formula; symmetry; system; theory; remark; result
Ir_i in amorphous GeO₂; -; charge -1, mean over cells' lowest sites; r²SCAN; "this method missed its lab check; a learned potential made the glass"; distance from Ir to its nearest atom 2.00 Å
platinum; Fm3̄m, #225; substitutional Ir on the Pt site at the 1/2⟨110⟩ 60° dislocation, Burgers vector 1/2⟨110⟩, line along ⟨110⟩, glide plane (111), one defect per 8.3 Å of line; PBEsol; -; "distance from Ir to its nearest atom (at the core) 2.61 Å; Löwdin charge of Ir (at the core) 0.15 e; distance of its best site from the core's centre 2.0 Å; excess Voronoi volume of its best site in the clean core -1.8 %"
extra Ir atom in borophosphosilicate glass with 3 B and 2 P per 14 Si; -; charge 0, mean over cells' lowest sites; r²SCAN; "this method missed its lab check; the glass is a bond-switching model"; distance from Ir to its nearest atom 1.93 Å
Ir_i in amorphous ZrSiO₄; -; charge +1, mean over cells' lowest sites; r²SCAN; "this method missed its lab check; a learned potential made the glass"; distance from Ir to its nearest atom 2.04 Å